Simulation summary

Task: estimate the GGA-PBEsol result for Ga [Cmcm].
Answer: D(E) averaged from about 0.2 eV below to about 0.2 eV above EF 0.349 states/eV per atom and average vF 13.50 10⁵ m/s

Task: estimate the r²SCAN result for a neutral C vacancy defect (next to 2 Mo, 2 Ta and 2 W) in Mo3W2TaC3 [Cm] (supercell size: 27 atoms, reference: pure elements) (remark: doubtful: it includes the strain energy of another functional's geometry).
Answer: E_form 1.13 eV

Task: estimate the r²SCAN result for ordered Hg0.2Mg0.4Zn0.4Se0.2Te0.8 [Cm].
Answer: electron band mass 0.12 m0

Task: estimate the MACE-MPA-0 (machine-learned potential) result for the (100) surface of BaNiSi [P4/nmm] (6.0 Å film).
Answer: surface energy per unit area 0.64 J m⁻²

Q: What does r²SCAN+SOC give for the (010) surface of Th2Al2C3 [Pnnm] (11.5 Å film)?
A: The surface energy per unit area is 2.12 J m⁻².

Q: What does r²SCAN give for InAu12Si [R-3] (remark: doubtful: it relaxed to a cell whose proportions differ from the given one's by over 8%)?
A: The reflectivity at 589 nm is 74.48 %, the refractive index at a wavelength of 589 nm is 1.493, the absorption index k at 589 nm is 4.146, the refractive index at a wavelength of 193 nm is 1.459 and the absorption index k at 193 nm is 1.701.

Task: estimate the r²SCAN result for La4AgZn2Al [R-3m].
Answer: V/N 27.2 Å^3/atom

Q: What does HSE06+D3(BJ) give for a sheet of As3Se4 [R-3m] (1 layer)?
A: The E_vac − EF is 4.44 eV.

Task: estimate the r²SCAN+rVV10 result for the (100) surface of Co2SrN2 [I4/mcm] (film 12.0 angstroms in thickness).
Answer: E_vac − EF 3.34 eV

Q: What does HSE give for Ga substituting for Si (site 5 of 5) in W3Si5C8 [Cm] (1 in 10) (remark: doubtful: the cell isn't fully relaxed)?
A: The substitution energy is 1.42 eV.

Q: What does HSE give for Pb incorporated on the Sb sublattice in Hf2GeSb [R3m] (site fraction 1/13)?
A: The D(E) averaged from about 0.4 eV below to about 0.4 eV above EF is 0.430 states/eV per atom.

Task: estimate the MACE-MPA-0 (machine-learned potential) result for the (110) surface of In2AlAs3 [Cmc21] (12.4 Å film).
Answer: surface energy per unit area 0.47 J m⁻²